DFT results

* Ta7Ti [P4/mmm]: DFT (r2SCAN) lattice constant a 4.675 Å, lattice constant c 6.582 Å, density 15.17 g/cm³, mean distance to the nearest neighbour 2.855 Å
* TiCr2HfN2 [Pm]: DFT (PBEsol) lattice constant a 4.647 Å, lattice constant b 2.922 Å, lattice constant c 4.963 Å, density 8.834 g/cm³, mean distance to the nearest neighbour 2.000 Å, β of the conventional cell 91.95 °
* MAX-phase Ti2CGe: DFT (r2SCAN) lattice constant a 3.089 Å, lattice constant c 12.89 Å, density 5.621 g/cm³, mean distance to the nearest neighbour 2.277 Å; vs observed: a = 3.078, c = 12.934 Å (298 K), density = 5.68 g/cm³ (theoretical density from lattice parameters)
* Ni3CoSi4 [Pmc21], -1.5% biaxial strain in the (001) plane: DFT (r2SCAN) lattice constant a 6.391 Å, lattice constant b 5.575 Å, lattice constant c 5.213 Å, density 6.211 g/cm³, mean distance to the nearest neighbour 2.252 Å, shortest distance from Ni to its first shell of neighbours 2.259 Å